Calculated properties

r2SCAN gives the (100) surface of InAl2N3 (Imm2) (9.6 Å film) an ionization energy of 5.47 eV.
r2SCAN+rVV10 predicts that a (110) slab of PbZrF₆ (Cmme) (15.6 Å thin film) has an ionization energy of 8.64 eV.
PBEsol predicts that AgHg3SbO6 (R-3c) (remark: doubtful: two programs disagree under PBEsol) has a calculated band gap of 0.62 eV.
HLE16 gives Cs₂BaCd₂Se₄ (C2/m) a calculated band gap of 2.58 eV.
HSE06 predicts that RbKAlF₅ (Pmmm) has a calculated widest gap near the Fermi level of 8.495 eV and a calculated gap between filled and empty levels of 8.495 eV.
In the lab, InP (F-43m) shows an ionisation energy of 5.65 eV ((100) face, cleaned and annealed surface, UV photoemission). PBEsol predicts that a (100) slab of InP (P4₂/mnm) (14.3 Å thin film) has an ionization energy of 5.28 eV.
PBEsol predicts that CoNi₃Mn₄ (Im3̄m) has a magnetic moment of 2.23 μB per atom.
r2SCAN predicts that Pb substituting for In in Ti2NbIn (Fm-3m) (1 in 8) has a substitution energy of 0.28 eV.
r2SCAN+D3(BJ) gives a neutral titanium vacancy defect (site 3 of 3) in Ti₃S₅Te (P3m1) (calculated in a cell of 36 atoms) a density of states within about 0.4 eV of the Fermi level of 0.267 states/eV per atom.
PBEsol predicts that neutral nitrogen at an interstitial site in CuNi₅Te₈ (I4̄m2) (28-site supercell, all Δμ = 0 relative to the elemental phases) has a formation energy of 2.58 eV.
r2SCAN+rVV10 predicts that a neutral gallium vacancy defect (3-fold site) in Sr₅Ga₉ (C2/m) (calculated in a cell of 42 atoms) has a density of states within about 0.4 eV of the Fermi level of 0.392 states/eV per atom.
HSE06 gives a neutral fluorine vacancy defect (site 2 of 4) in BaFe₂F₈ (C2) (calculated in a cell of 33 atoms) a calculated widest gap near the Fermi level of 1.784 eV, a calculated gap between filled and empty levels of 0.134 eV, a net spin moment of the cell of 1 μB and a largest spin moment on one atom of 4.223 μB.